Computed values

Within LAK on r2SCAN geometries, an O vacancy (charge +1; the missing O was bonded to 4 In; nearest metals In at 2.0 Å, In at 2.0 Å, In at 2.3 Å, In at 3.6 Å and In at 3.7 Å) in amorphous indium gallium zinc oxide with an atomic ratio of In:Ga:Zn = 5:1:3 (remark: not checked against measurements; a learned potential made the glass; it may ionize in a larger cell; this form is never the stable one in HSE06) is found to have a square root of the second central moment of the full EPR spectrum due to In, Ga and H hyperfine interactions of 185.8 mT, an rms width of the whole ESR spectrum from In, Ga and H hyperfine coupling with the dominant nucleus omitted of 119.8 mT and a spin delocalization (participation ratio, fraction of the ~170-atom cell) of 0.087.
An O vacancy (charge +1; the missing O was bonded to 1 Ga and 3 Zn; nearest metals Ga at 1.6 Å, Zn at 2.0 Å, Zn at 2.1 Å, Zn at 2.3 Å and Zn at 3.3 Å) in amorphous indium gallium zinc oxide with an atomic ratio of In:Ga:Zn = 1:1:2 was studied in LAK on r2SCAN geometries (remark: not checked against measurements; a learned potential made the glass; this form is never the stable one in HSE06), where its square root of the second central moment of the full EPR spectrum due to In, Ga and H hyperfine interactions equals 49.7 mT, its rms width of the whole ESR spectrum from In, Ga and H hyperfine coupling with the dominant nucleus omitted equals 7.1 mT and its spin delocalization (participation ratio, fraction of the ~160-atom cell) equals 0.057.
An O vacancy (charge +1; the missing O was bonded to 1 In and 2 Zn; nearest metals Zn at 2.0 Å, In at 2.2 Å, Zn at 2.9 Å, Ga at 3.1 Å and Ga at 3.3 Å) in InGaZnO₄ (amorphous, low density, 5.24 g/cm³) was studied in LAK on r2SCAN geometries (remark: not checked against measurements; a learned potential made the glass; it may ionize in a larger cell; this form is never the stable one in HSE06), where its square root of the second central moment of the full EPR spectrum due to In, Ga and H hyperfine interactions equals 353.3 mT, its rms width of the whole ESR spectrum from In, Ga and H hyperfine coupling with the dominant nucleus omitted equals 65.7 mT and its spin delocalization (participation ratio, fraction of the ~170-atom cell) equals 0.072.
Interstitial H (charge 0; as H on metal; nearest metals Ga at 2.2 Å, Ga at 2.9 Å, In at 3.1 Å, Ga at 3.3 Å and Ga at 3.3 Å) in amorphous indium gallium oxide with an atomic In:Ga ratio of 1:5 was studied in r²SCAN (remark: not checked against measurements; a learned potential made the glass; the structure isn't a minimum in HSE06; this form is never the stable one in HSE06), where its square root of the second central moment of the full EPR spectrum due to In, Ga and H hyperfine interactions equals 24.4 mT, its rms width of the whole ESR spectrum from In, Ga and H hyperfine coupling with the dominant nucleus omitted equals 5.9 mT and its spin delocalization (participation ratio, fraction of the ~180-atom cell) equals 0.014.
Within r²SCAN, an O vacancy (charge +1; the missing O was bonded to 3 In; nearest metals In at 2.1 Å, In at 2.1 Å, In at 2.1 Å, Ga at 3.5 Å and In at 3.8 Å) in amorphous indium gallium zinc oxide with an atomic ratio of In:Ga:Zn = 3:1:1 (remark: not checked against measurements; a learned potential made the glass; this form is never the stable one in HSE06) is found to have a square root of the second central moment of the full EPR spectrum due to In, Ga and H hyperfine interactions of 153.8 mT, an rms width of the whole ESR spectrum from In, Ga and H hyperfine coupling with the dominant nucleus omitted of 95.7 mT and a spin delocalization (participation ratio, fraction of the ~170-atom cell) of 0.078.
Interstitial H (charge 0; as H on metal; nearest metals Zn at 1.7 Å, Zn at 1.7 Å, In at 3.0 Å, Ga at 3.3 Å and Zn at 3.7 Å) in amorphous indium gallium zinc oxide with an atomic ratio of In:Ga:Zn = 5:1:6 was studied in r²SCAN (remark: not checked against measurements; a learned potential made the glass; the structure isn't a minimum in HSE06; this form is never the stable one in HSE06), where its square root of the second central moment of the full EPR spectrum due to In, Ga and H hyperfine interactions equals 10.9 mT, its rms width of the whole ESR spectrum from In, Ga and H hyperfine coupling with the dominant nucleus omitted equals 5.3 mT and its spin delocalization (participation ratio, fraction of the ~160-atom cell) equals 0.064.
An O vacancy holding one H (charge 0; with one electron trapped on metals) in amorphous In-Ga-Zn oxide (In:Ga:Zn = 1:2:1) was studied in HSE06 on r2SCAN geometries (remark: not checked against measurements; a learned potential made the glass; such forms are almost never the stable ones; some sites may ionize in a larger cell), where its σ of the entire EPR pattern (In, Ga and H hfs), avg. of 13 sites equals 384.7 mT, its σ of the entire EPR pattern (In, Ga and H hfs), min of 13 sites equals 59.9 mT, its second-moment width √M2 of the whole EPR spectrum from In, Ga and H hyperfine couplings (highest of 13 sites) equals 861.8 mT and its SD (1σ) of the rms width of the whole EPR hyperfine pattern (In, Ga and H nuclei, 13 sites) equals 270.3 mT.
Within HSE06 on r2SCAN geometries, an O vacancy (charge +1; the missing O was bonded to 1 In and 3 Zn; nearest metals Zn at 1.8 Å, Zn at 2.0 Å, Zn at 2.4 Å, In at 2.6 Å and Zn at 3.1 Å) in amorphous indium zinc oxide with an atomic In:Zn ratio of 1:3 (remark: not checked against measurements; a learned potential made the glass; it may ionize in a larger cell; this form is never the stable one in HSE06) is found to have a square root of the second central moment of the full EPR spectrum due to In, Ga and H hyperfine interactions of 18.6 mT, an rms width of the whole ESR spectrum from In, Ga and H hyperfine coupling with the dominant nucleus omitted of 15.1 mT and a spin delocalization (participation ratio, fraction of the ~150-atom cell) of 0.087.
Within LAK on r2SCAN geometries, an O vacancy (charge +1; the missing O was bonded to 1 In and 2 Zn; nearest metals Zn at 1.5 Å, In at 2.0 Å, Zn at 2.6 Å, Zn at 3.3 Å and Zn at 3.4 Å) in amorphous indium gallium zinc oxide with an atomic ratio of In:Ga:Zn = 2:1:3 (remark: not checked against measurements; a learned potential made the glass; it may ionize in a larger cell; this form is never the stable one in HSE06) is found to have a square root of the second central moment of the full EPR spectrum due to In, Ga and H hyperfine interactions of 211.9 mT, an rms width of the whole ESR spectrum from In, Ga and H hyperfine coupling with the dominant nucleus omitted of 15.0 mT and a spin delocalization (participation ratio, fraction of the ~160-atom cell) of 0.054.
An O vacancy holding two H (charge +1; as two H on metals; the missing O was bonded to 1 In, 1 Ga and 2 Zn; nearest metals In at 1.8 Å, Zn at 2.2 Å, Zn at 2.2 Å, Ga at 2.3 Å and Zn at 3.5 Å) in amorphous indium gallium zinc oxide with an atomic ratio of In:Ga:Zn = 2:1:1 was studied in r²SCAN (remark: not checked against measurements; a learned potential made the glass; the structure isn't a minimum in HSE06; this form is never the stable one in HSE06), where its square root of the second central moment of the full EPR spectrum due to In, Ga and H hyperfine interactions equals 41.1 mT, its rms width of the whole ESR spectrum from In, Ga and H hyperfine coupling with the dominant nucleus omitted equals 12.6 mT and its spin delocalization (participation ratio, fraction of the ~170-atom cell) equals 0.066.
Within r²SCAN, interstitial H (charge 0; as H on metal; nearest metals Zn at 1.7 Å, Zn at 1.8 Å, Zn at 3.0 Å, Zn at 3.1 Å and Zn at 3.3 Å) in amorphous Ga-Zn oxide (Ga:Zn = 1:5) (remark: not checked against measurements; a learned potential made the glass; this form is never the stable one in HSE06) is found to have a square root of the second central moment of the full EPR spectrum due to In, Ga and H hyperfine interactions of 8.7 mT, an rms width of the whole ESR spectrum from In, Ga and H hyperfine coupling with the dominant nucleus omitted of 0.9 mT and a spin delocalization (participation ratio, fraction of the ~150-atom cell) of 0.076.
Interstitial H (charge 0; as H on metal; nearest metals Zn at 1.8 Å, In at 2.3 Å, In at 2.8 Å, Zn at 3.0 Å and Ga at 3.1 Å) in amorphous indium gallium zinc oxide with an atomic ratio of In:Ga:Zn = 3:1:2 was studied in LAK on r2SCAN geometries (remark: not checked against measurements; a learned potential made the glass; the structure isn't a minimum in HSE06; this form is never the stable one in HSE06), where its square root of the second central moment of the full EPR spectrum due to In, Ga and H hyperfine interactions equals 24.2 mT, its rms width of the whole ESR spectrum from In, Ga and H hyperfine coupling with the dominant nucleus omitted equals 16.0 mT and its spin delocalization (participation ratio, fraction of the ~170-atom cell) equals 0.029.
Within LAK on r2SCAN geometries, an O vacancy holding one H (charge 0; as H on metal; the missing O was bonded to 2 Ga and 1 Zn; nearest metals Ga at 1.6 Å, Ga at 1.9 Å, Zn at 2.5 Å, Zn at 3.0 Å and Zn at 3.3 Å) in amorphous Ga-Zn oxide (Ga:Zn = 1:1) (remark: not checked against measurements; a learned potential made the glass; this form is never the stable one in HSE06) is found to have a square root of the second central moment of the full EPR spectrum due to In, Ga and H hyperfine interactions of 84.1 mT, an rms width of the whole ESR spectrum from In, Ga and H hyperfine coupling with the dominant nucleus omitted of 8.2 mT and a spin delocalization (participation ratio, fraction of the ~160-atom cell) of 0.042.
An O vacancy (charge +1; the missing O was bonded to 3 Ga; nearest metals Ga at 1.8 Å, Ga at 2.5 Å, Ga at 2.7 Å, In at 3.0 Å and Ga at 3.3 Å) in amorphous indium gallium oxide with an atomic In:Ga ratio of 1:1 was studied in r²SCAN (remark: not checked against measurements; a learned potential made the glass; it may ionize in a larger cell; this form is never the stable one in HSE06), where its square root of the second central moment of the full EPR spectrum due to In, Ga and H hyperfine interactions equals 95.8 mT, its rms width of the whole ESR spectrum from In, Ga and H hyperfine coupling with the dominant nucleus omitted equals 39.2 mT and its spin delocalization (participation ratio, fraction of the ~180-atom cell) equals 0.039.
Within r²SCAN, an O vacancy holding one H (charge 0; as H on metal; the missing O was bonded to 1 In and 3 Zn; nearest metals Zn at 2.0 Å, Zn at 2.2 Å, Zn at 2.3 Å, In at 2.4 Å and Zn at 2.7 Å) in amorphous indium zinc oxide with an atomic In:Zn ratio of 1:2 (remark: not checked against measurements; a learned potential made the glass; it may ionize in a larger cell; this form is never the stable one in HSE06) is found to have a square root of the second central moment of the full EPR spectrum due to In, Ga and H hyperfine interactions of 6.8 mT, an rms width of the whole ESR spectrum from In, Ga and H hyperfine coupling with the dominant nucleus omitted of 5.9 mT and a spin delocalization (participation ratio, fraction of the ~160-atom cell) of 0.053.
An O vacancy holding one H (charge 0; as H on metal; the missing O was bonded to 4 Zn; nearest metals Zn at 2.0 Å, Zn at 2.0 Å, Zn at 2.0 Å, Zn at 2.2 Å and Zn at 3.2 Å) in amorphous indium gallium zinc oxide with an atomic ratio of In:Ga:Zn = 1:3:6 was studied in r²SCAN (remark: not checked against measurements; a learned potential made the glass; it may ionize in a larger cell; this form is never the stable one in HSE06), where its square root of the second central moment of the full EPR spectrum due to In, Ga and H hyperfine interactions equals 3.5 mT, its rms width of the whole ESR spectrum from In, Ga and H hyperfine coupling with the dominant nucleus omitted equals 2.9 mT and its spin delocalization (participation ratio, fraction of the ~150-atom cell) equals 0.049.
Within r²SCAN, an O vacancy (charge +1; the missing O was bonded to 2 In and 2 Ga; nearest metals Ga at 1.8 Å, Ga at 1.9 Å, In at 2.2 Å, In at 2.4 Å and Ga at 3.5 Å) in amorphous indium gallium zinc oxide with an atomic ratio of In:Ga:Zn = 3:2:1 (remark: not checked against measurements; a learned potential made the glass; this form is never the stable one in HSE06) is found to have a square root of the second central moment of the full EPR spectrum due to In, Ga and H hyperfine interactions of 37.8 mT, an rms width of the whole ESR spectrum from In, Ga and H hyperfine coupling with the dominant nucleus omitted of 23.2 mT and a spin delocalization (participation ratio, fraction of the ~170-atom cell) of 0.056.
An O vacancy (charge +1) in amorphous indium gallium zinc oxide with an atomic ratio of In:Ga:Zn = 1:3:2 was studied in r²SCAN (remark: not checked against measurements; a learned potential made the glass; such forms are almost never the stable ones; some sites may ionize in a larger cell), where its σ of the entire EPR pattern (In, Ga and H hfs), avg. of 35 sites equals 148.9 mT, its σ of the entire EPR pattern (In, Ga and H hfs), min of 35 sites equals 34.9 mT, its second-moment width √M2 of the whole EPR spectrum from In, Ga and H hyperfine couplings (highest of 35 sites) equals 495.9 mT and its SD (1σ) of the rms width of the whole EPR hyperfine pattern (In, Ga and H nuclei, 35 sites) equals 137.5 mT.
Within HSE06 on r2SCAN geometries, interstitial H (charge 0; as H on metal; nearest metals Zn at 1.6 Å, Zn at 1.8 Å, In at 2.7 Å, Zn at 2.9 Å and Zn at 2.9 Å) in amorphous indium zinc oxide with an atomic In:Zn ratio of 1:5 (remark: not checked against measurements; a learned potential made the glass; the structure isn't a minimum in HSE06; this form is never the stable one in HSE06) is found to have a square root of the second central moment of the full EPR spectrum due to In, Ga and H hyperfine interactions of 15.7 mT, an rms width of the whole ESR spectrum from In, Ga and H hyperfine coupling with the dominant nucleus omitted of 7.2 mT and a spin delocalization (participation ratio, fraction of the ~150-atom cell) of 0.052.
Within LAK on r2SCAN geometries, interstitial H (charge 0; as H on metal; nearest metals Zn at 1.7 Å, Zn at 1.8 Å, In at 2.4 Å, Zn at 3.2 Å and In at 3.3 Å) in amorphous In-Zn oxide (In:Zn = 1:1) (remark: not checked against measurements; a learned potential made the glass; the structure isn't a minimum in HSE06; this form is never the stable one in HSE06) is found to have a square root of the second central moment of the full EPR spectrum due to In, Ga and H hyperfine interactions of 13.2 mT, an rms width of the whole ESR spectrum from In, Ga and H hyperfine coupling with the dominant nucleus omitted of 10.6 mT and a spin delocalization (participation ratio, fraction of the ~160-atom cell) of 0.064.
An O vacancy holding one H (charge 0; as H on metal; the missing O was bonded to 1 Ga and 3 Zn; nearest metals Zn at 1.7 Å, Zn at 1.9 Å, Zn at 2.3 Å, Ga at 2.7 Å and Zn at 3.3 Å) in amorphous gallium zinc oxide with an atomic Ga:Zn ratio of 1:2 was studied in r²SCAN (remark: not checked against measurements; a learned potential made the glass; this form is never the stable one in HSE06), where its square root of the second central moment of the full EPR spectrum due to In, Ga and H hyperfine interactions equals 91.7 mT, its rms width of the whole ESR spectrum from In, Ga and H hyperfine coupling with the dominant nucleus omitted equals 0.9 mT and its spin delocalization (participation ratio, fraction of the ~160-atom cell) equals 0.047.
An O vacancy holding one H (charge 0; as H on metal; the missing O was bonded to 3 Ga; nearest metals Ga at 1.1 Å, Ga at 1.8 Å, Ga at 3.0 Å, Ga at 3.5 Å and Ga at 3.7 Å) in am-Ga₂O₃ was studied in r²SCAN (remark: not checked against measurements; a learned potential made the glass; this form is never the stable one in HSE06), where its square root of the second central moment of the full EPR spectrum due to In, Ga and H hyperfine interactions equals 40.1 mT, its rms width of the whole ESR spectrum from In, Ga and H hyperfine coupling with the dominant nucleus omitted equals 7.9 mT and its spin delocalization (participation ratio, fraction of the ~180-atom cell) equals 0.038.
Within LAK on r2SCAN geometries, an O vacancy holding one H (charge 0; with one electron trapped on metals) in amorphous indium gallium zinc oxide with an atomic ratio of In:Ga:Zn = 2:3:1 (remark: not checked against measurements; a learned potential made the glass; such forms are almost never the stable ones; some sites may ionize in a larger cell) is found to have a σ of the entire EPR pattern (In, Ga and H hfs), avg. of 8 sites of 239.8 mT, a σ of the entire EPR pattern (In, Ga and H hfs), min of 8 sites of 65.7 mT, a second-moment width √M2 of the whole EPR spectrum from In, Ga and H hyperfine couplings (highest of 8 sites) of 601.8 mT and a SD (1σ) of the rms width of the whole EPR hyperfine pattern (In, Ga and H nuclei, 8 sites) of 186.7 mT.
An O vacancy (charge +1; the missing O was bonded to 2 Ga and 1 Zn; nearest metals Zn at 1.8 Å, Ga at 1.8 Å, Ga at 2.3 Å, Zn at 3.5 Å and In at 3.6 Å) in amorphous In-Ga-Zn oxide (In:Ga:Zn = 1:4:1) was studied in r²SCAN (remark: not checked against measurements; a learned potential made the glass; this form is never the stable one in HSE06), where its square root of the second central moment of the full EPR spectrum due to In, Ga and H hyperfine interactions equals 71.2 mT, its rms width of the whole ESR spectrum from In, Ga and H hyperfine coupling with the dominant nucleus omitted equals 7.3 mT and its spin delocalization (participation ratio, fraction of the ~170-atom cell) equals 0.035.